Simulation summary

r2SCAN+D4 predicts that HfPtSe2S2 (#166) has a bulk modulus of 36 GPa.